Calculated properties

Q: What does HSE06 give for a Pd_C center in zinc-blende SiC?
A: The shortest Pd–Si bond length, q = +1 is 2.25 Å, the off-center distance of the Pd dopant, charge state +1 is 0.40 Å, the shortest Pd–Si bond length, q = 0 is 2.26 Å and the off-center distance of the Pd dopant, charge state 0 is 0.48 Å.